compound & space group & method & remark & calculated band gap [eV] & experiment \\
\hline
ScAlSF$_{4}$ & P4/mmm & DFT-HSE06 & - & 2.00 & - \\
CaAg$_{2}$MgF$_{6}$ & P2$_{1}$/c & r2SCAN+rVV10 & - & 2.72 & - \\
Ba2Ti3O8 & Cmmm & DFT-HSE06 & - & 2.93 & - \\
tin dioxide & C2/m & DFT-HSE06 & - & 3.19 & SnO2 (phase not stated): band gap = 3.6 eV (macroscopic bulk) \\
Sc$_{2}$Zr$_{8}$O$_{19}$ & P$\bar{4}$m2 & DFT-HSE06 & - & 4.10 & - \\
Cs$_{2}$ZnTe$_{2}$ & Pccm & r2SCAN+rVV10 & - & 2.49 & - \\
Ag2S & Cmcm & DFT-HSE06 & - & 1.68 & Ag2S (α): band gap = 0.9 eV (bulk, approximate) \\
Er9Zr2Co2Ni6Bi11 & C2 & DFT-HSE06 & 4f levels left out & 0.00 & - \\
Al3SbTe3 & R3m & DD-RSH-CAM with spin-orbit coupling & - & 1.44 & - \\
Ni$_{7}$Nb$_{16}$VO$_{48}$ & C2 & r2SCAN+U & - & 0.72 & - \\
BaMg$_{16}$Zn$_{15}$Te$_{32}$ & I$\bar{4}$2m & HSEsol & - & 2.39 & - \\
AgCu$_{11}$Cd$_{6}$Ge$_{5}$PoTe$_{24}$ & P1 & HSEsol & - & 0.58 & - \\